MACE-MPA-0 (machine-learned potential) predicts that PtPd2Ni6 [C2/m] has a formation energy from the elements of -0.01 eV atom⁻¹.
DFT (LDA) predicts that CrNiSi [Pnma] (uudd state) has a largest on-site spin moment of 0.852 μ_B.
DFT (r2SCAN) gives AgAl8Gd2Ge4Pt [C2/m] a formation energy from the elements of -0.53 eV atom⁻¹.
PBEsol+DMFT gives Ca2MgO6Rh [R-3] (constrained to the Sr2MgRhO6 lattice) a max. long-lived d moment (PM state) of 1.680 μ_B and a max. d-shell μ_inst of 2.168 μ_B.
DFT (r2SCAN) predicts that SeSn [P63mc] has an energy relative to the I4/mmm phase of 120.6 meV per atom.
DFT (r2SCAN) gives Ir2ZnAl [Fm-3m] a unit cell dimension a of 5.999 Å, a density of 14.67 g cm⁻³ and an average distance from each atom to its closest neighbor of 2.598 Å.
rev-vdW-DF2 gives BrEuO [P4/nmm] (+2.4% strain along the [001] axis, no transverse cell relaxation) a density of states within about 0.2 eV of the Fermi energy of 1.838 states/eV per atom, a spin polarisation near the Fermi level of 100 %, a largest on-site spin moment of 6.089 μ_B, an energy difference ΔE with respect to the unstrained lattice of 0.302 meV per atom and a uniaxial stress σ (positive in tension) of 0.409 GPa.
DFT-PBEsol gives Mg2LaTaO6 [R3] a mean atomic volume of 11.9 Å³ per atom.
Experimentally, Bi2SeTe2 (R-3m) has a band gap of 0.3 eV. hybrid DFT (HSE06) gives Bi2SeTe2 [R3m] a calculated minimum vertical band gap of 0.863 eV.
MACE-MPA-0 (machine-learned potential) predicts that Ca2In9La [I4/mmm] (I4/mmm site ordering, fraction of unlike pairs = 67%) has a mean atomic volume of 26.9 Å³ per atom.
PET-OMat-S (machine-learned potential) gives Cr3Sn [Pm-3n] a compression modulus of 210 GPa.
DFT (r2SCAN) gives Nb5PdTaTi [Immm] (+1.2% [100] uniaxial strain) a density of states within about 0.2 eV of the Fermi energy of 1.273 states/eV per atom, an energy difference ΔE with respect to the unstrained lattice of 0.985 meV per atom and a uniaxial stress σ (positive in tension) of 1.458 GPa.
PET-OMat-S+D3(BJ) (machine-learned potential) gives Ga5InSe3Te3 [Cm] a mean atomic volume of 27.9 Å³ per atom.
hybrid DFT (HSE06) gives BFe3 [Pnma] a calculated VBM–CBM gap of 0.00 eV.
DFT (r2SCAN) gives AgAl4CuMo10 [I-42m] a density of states within about 0.4 eV of the Fermi energy of 0.580 states/eV per atom.
DFT (r2SCAN) predicts that Al2GaLa2Pb [P-6m2] has a density of states within about 0.2 eV of the Fermi energy of 0.400 states/eV per atom.
DFT (r2SCAN) gives Ba2HgNPt [P4/mmm] a formation energy from the elements of -0.66 eV atom⁻¹.
PET-MAD-S 1.6 (machine-learned potential) gives BeCu2HfTe4 [I-4] a compression modulus of 56 GPa.
DFT (r2SCAN) gives BeSe2TeZn2 [P3m1] (+1.5% isotropic strain within the (10-10) plane) a calculated VBM–CBM gap of 1.04 eV.
HLE17 predicts that BiCr2Te6 [P-31m] (antiferromagnetic order between adjacent (11-20) planes) has a density of states within about 0.4 eV of the Fermi energy of 0.586 states/eV per atom and a largest on-site spin moment of 3.561 μ_B.
HSEsol predicts that FeHfLiO6Ti [R3] has a calculated VBM–CBM gap of 3.64 eV.
DFT (r2SCAN) gives MgS2Se2Zn3 [Cmm2] a m_e* of 0.18 m_e.
WC gives Ge4Ni [P3121] (-1% isotropic strain within the (0001) plane) a density of states within about 0.4 eV of the Fermi energy of 0.384 states/eV per atom.
DFT (r2SCAN) gives Al3AsInP2Sb [Cm] (ε_biax = +2% in the (100) plane, all other strains zero) a m_h* (harmonic average over directions) of 0.243 m_e, an energy difference ΔE with respect to the unstrained lattice of 10.23 meV per atom and a mean in-plane normal stress in the tension-positive convention of 3.232 GPa.